Simulation summary

[r²SCAN+rVV10] Fe adatom on a free-standing 1T-HfS₂ monolayer containing a single top-layer S vacancy, adsorbed from below (remark: this method missed its lab check): atom height above the monolayer mid-plane = -1.53 Å
[PBEsol on r²SCAN+rVV10 geometries] a free-standing (110) film of 12 cation layers cut from monoclinic (P21/c) HfO2, bare (remark: not checked against measurements): surface formation energy (mean of both faces) = 1.5 J m-2, energy difference E − Em (m: bulk monoclinic P21/c phase) = 301.8 meV per cation, vacuum-level difference ΔE_vac between the two sides (absolute value) = 0.00 eV
[DFT (r2SCAN)] amorphous ternary oxide containing indium and zinc in a mole ratio of 1 to 2, Zn atom (bonded to 4 O; 2.33 Å from the defect) at interstitial H (charge -1; as H on metal; nearest metals Zn at 1.6 Å, In at 2.0 Å, Zn at 2.3 Å, Zn at 2.8 Å and In at 3.3 Å) (remark: such values missed their lab check; a learned potential made the glass; usually not the lowest form at this charge): ⁶⁷Zn C_Q = -15.9 MHz, EFG asymmetry parameter η = 0.38
[DFT (r2SCAN)] hexagonal wurtzite GaN with a cation-site Zn fraction of 4.17% and an anion-site O fraction of 4.17%, zero pressure, one Ga₄₆Zn₂N₄₆O₂ SQS (remark: not checked against measurements): unit-cell parameter a = 3.187 Å, c = 5.188 Å